DFT results

| Compound | System | Functional | Remark | Result |
|---|---|---|---|---|
| bare TiN (100) substrate | surface Ti atom (bonded to 5 N, and to Cl of the adsorbate; 0.1 Å below the adsorbate-free surface's top heavy atom; one of 4 alike) beside the adsorbed product of the step Si2Cl6 → SiCl3* + SiCl3* (SiCl3 = trichlorosilyl), adsorbed at a surface density of 0.86 × 10¹⁴ per cm² | PBEsol ΔSCF on r2SCAN+rVV10 geometries | its lab check passed, but had no case like this; the product may have lower forms | Ti 2p3/2 core-level shift with respect to the substrate line 0.17 eV |
| bare anatase TiO2(101) | Ti atom (bonded to 4 Cl, and to 2 O of the surface) of intact adsorbed TiCl4, coverage 0.86 per nm² | HSE06 ΔSCF on r2SCAN+rVV10 geometries | not checked against measurements; less sure for a transition metal in a compound | EB(Ti 2p3/2) − EB(Ti 2p3/2 of Ti bonded to 4 Cl in gas-phase TiCl4) -1.41 eV |